scalar-relativistic LDA run on free pair of neutral arsenic and xenon atoms, ΔE = E_pair − ΣE_atom, lowest electronic state identified (remark: not checked against measurements) finished: interaction energy (1.3 Å apart) = 65.80 eV, interaction energy (1.4 Å apart) = 45.26 eV, interaction energy (1.5 Å apart) = 31.01 eV, interaction energy (1.6 Å apart) = 21.14 eV, interaction energy (1.8 Å apart) = 9.646 eV, interaction energy (2 Å apart) = 4.318 eV